{"formula": "Pt2BaO5", "sg": "P-1", "xc": "r2SCAN", "ρ [g/cm^3]": 8.05, "signed distance to the hull of all other phases (positive above) [meV atom⁻¹]": 43, "cohesion energy [eV atom⁻¹]": 4.73}
{"formula": "TmFePd6", "sg": "P4/mmm", "case": "(111) surface", "xc": "r2SCAN", "surface formation energy [J/m^2]": 1.7}
{"formula": "RuTi4Ge", "sg": "P21/m", "xc": "r2SCAN", "atomic volume [Å³/atom]": 16}
{"formula": "(211)-oriented half-Heusler ZnLiP surface", "xc": "r2SCAN", "surface formation energy [J/m^2]": 0.9}
{"formula": "WNb3Cu4O12", "sg": "Cm", "xc": "r2SCAN", "remark": "the magnetic order is undecided", "maximum local moment m_max [Bohr magnetons]": 0.24, "volume magnetization μ0M [T]": 0.04}
{"formula": "MoNb2Te4", "sg": "P-3", "xc": "r²SCAN+rVV10", "magnetic moment per atom [μB per atom]": 0.0}
{"formula": "TiTa2O8", "sg": "F222", "xc": "HSE06", "computed energy gap [eV]": 2.9}
{"formula": "Lu2NiO5", "sg": "Pnma", "xc": "r²SCAN+U", "ρ [g/cm^3]": 8.68, "signed distance to the hull of all other phases (positive above) [meV atom⁻¹]": 149, "DOS at EF [per eV per atom]": 0.26}
{"formula": "AlSc4LiS8", "sg": "F-43m", "xc": "G₀W₀@r²SCAN", "computed minimum direct band gap (G0W0+SOC) [eV]": 2.84, "computed G₀W₀+SOC gap difference Eg(direct) − Eg(fundamental) [eV]": 0.00}
{"formula": "ZnAl2SnO6", "sg": "P1", "xc": "r²SCAN+rVV10", "ρ [g/cm^3]": 5.44, "signed distance to the hull of all other phases (positive above) [meV atom⁻¹]": 66, "cohesion energy [eV atom⁻¹]": 5.56}
{"formula": "GaSe", "sg": "P21/c", "xc": "vdW-DF-cx", "ρ [g/cm^3]": 5.50, "observed": "GaSe (hexagonal): density 5.03 g/cm³ (300 K)"}
{"formula": "MoYO3", "sg": "Pnma", "xc": "HSE06", "average altermagnetic spin splitting (HSE06) [eV]": 0.018}